Simulation summary

Q: What does r2SCAN-D4 on a saddle from the learned potential OrbMol-v2 give for the gas-phase oxidative addition CuCl + SiH2Cl2 → Cu(SiH2Cl)Cl2 (remark: not checked against measurements; DFT didn't confirm this saddle)?
A: The saddle-point electronic energy on the singlet PES relative to the reactant asymptote is -51.3 kJ/mol.